DFT results

gaseous Sc(OEt)3, name: triethoxoscandium; ωB97M-V without VV10//ωB97X-D3(BJ) (remark: not checked against measurements); mean static electronic polarizability: 18.8 Å³
gaseous Nb(tBu)F4, name: (tert-butyl)tetrafluoroniobium; ωB97M-V without VV10//ωB97X-D3(BJ) (remark: not checked against measurements); mean static electronic polarizability: 13.9 Å³
gaseous Ti(NMe2)3(O2CH), name: tris(dimethylamido)(formato)titanium; ωB97M-V without VV10//ωB97X-D3(BJ) (remark: not checked against measurements); mean static electronic polarizability: 24.3 Å³
gaseous Y(NMe2)3, name: tris(dimethylamido)yttrium; ωB97M-V without VV10//ωB97X-D3(BJ) (remark: not checked against measurements); mean static electronic polarizability: 22.4 Å³
gaseous BMe2(SiMe3), name: dimethyl(trimethylsilyl)borane; ωB97M-V without VV10//ωB97X-D3(BJ) (remark: not checked against measurements); mean static electronic polarizability: 15.8 Å³
gaseous Sc(OH)(OEt)2, name: diethoxo(hydroxo)scandium; ωB97M-V without VV10//ωB97X-D3(BJ) (remark: not checked against measurements); mean static electronic polarizability: 14.7 Å³
gaseous VEt3(OH), name: triethyl(hydroxo)vanadium; ωB97M-V without VV10//ωB97X-D3(BJ) (remark: not checked against measurements); mean static electronic polarizability: 18.4 Å³